Computed values

Within DFT-PBEsol, tetragonal Cs$_{2}$AuPBr$_{6}$ (space group No. 123) is found to have a formation energy of -1.0 eV per atom.